DFT results

Si(111), with one F on each top Si atom, etch step (*Si)3SiF + CF3(g) → (*Si)2SiF(CF3) + *Si• (CF3• breaking the Si-Si back bond), 1.15 nm² cell; HSE06-D3(BJ)//r²SCAN+rVV10 with a ωB97M-V cluster correction (remark: not checked against measurements); adsorption energy before reaction (negative if bound) -0.12 eV